At the ωB97X-D3(BJ) level, gaseous P(SMe)3⁻ (doublet, anion of: tris(methanethiolato)phosphine) shows a center-to-ligand d_min(P–S) of 2.107 angstrom, a maximum centre-to-ligand P–S distance of 2.779 angstrom, a smallest S–P–S bond angle of 99 ° and a θ_max(S–P–S) of 104 °.